First-principles data

DFT-r2SCAN run on a-InGaZnO4 model prepared by cooling at 270 K/ps, Ga atom (bonded to 4 O; 3.83 Å from the defect) at an O vacancy holding two H (charge 0; as two H on metals; the missing O was bonded to 2 In and 1 Ga; nearest metals Ga at 1.8 Å, In at 2.3 Å, Zn at 2.8 Å, In at 2.9 Å and Zn at 3.5 Å) (remark: such values missed their lab check; a learned potential made the glass; includes a lasting rearrangement of the glass) finished: quadrupole coupling C_Q of ⁷¹Ga = -18.1 MHz, field-gradient asymmetry η = 0.73
HSE06 on r2SCAN geometries run on am-Ga2O3, Ga atom (with a share of the trapped electrons; neighbours O at 1.87, 1.88 and 1.95 Å; nearest metal Ga at 2.44 Å; 1.71 Å from the defect) at an O vacancy holding one H (charge -1; as H on metal; the missing O was bonded to 3 Ga; nearest metals Ga at 1.5 Å, Ga at 1.7 Å, Ga at 2.2 Å, Ga at 2.9 Å and Ga at 3.4 Å) (remark: such values missed their lab check; a learned potential made the glass; metals trap two of the electrons, and in HSE06 such forms are almost never as stable as charge +1; includes a lasting rearrangement of the glass; the sign means little, as η is near 1) finished: quadrupole coupling C_Q of ⁷¹Ga = 23.6 MHz, field-gradient asymmetry η = 0.84